First-principles data

According to r²SCAN+D3(BJ), Zr3TiS4Se4 [Cm] has an average distance between Zr and its 6 nearest neighbours of 2.616 Å and an average distance between Ti and its 6 nearest neighbours of 2.523 Å. At the DFT (r2SCAN) level, HfZr3Ni4Au2 [Amm2] shows an average distance between Zr and its 6 nearest neighbours of 2.653 Å. According to hybrid DFT (HSE06), Hf2ZrTiGe4O16 [Pmm2] has an average distance between Zr and its 6 nearest neighbours of 2.062 Å. According to DFT (r2SCAN), monoclinic lithium zirconium oxide [C2/c] has an average distance between Zr and its 6 nearest neighbours of 2.099 Å. According to HSE06+D3, Zr3Pt2Se10 [C2/m] has an average distance between Zr and its 6 nearest neighbours of 2.675 Å.